Calculated properties

formula	symmetry	case	theory	result
tetragonal CuAlTeO6	P42nm	(100) face, terminated by 3 O, with CuAlTe, pattern: 1 of 2 that end so beneath	DFT (r2SCAN)	outer atoms move out from slab middle (O) 0.14 Å
Mg2Au	Pnma	(001) surface, ending in Mg over Au	DFT (r2SCAN)	outer atoms move out from slab middle (Mg) -0.12 Å
Cu2ZnGaTe4	I-42m	(001) surface, ending in half a plane of Cu over 2 Te	r2SCAN+rVV10	outer atoms move out from slab middle (Cu) -2.81 Å
monoclinic CaGa2O4	P21/c	(001) face, terminated by 2 O, with O, O, CaGa, CaGa, Ga, Ga, O, O, 2 O, 2 O, O, O, Ga, Ga, CaGa and Ga beneath	DFT (r2SCAN)	outer atoms move out from slab middle (O) -0.15 Å